A 2D sheet of ordered GaSe0.5S0.5 was studied in vdW-DF-cx (remark: doubtful), where its ionization energy equals 6.01 eV. Within HSE06, a sheet of TiSSe (on the lattice of SnSSe) (remark: doubtful) is found to have an ionization energy of 6.14 eV.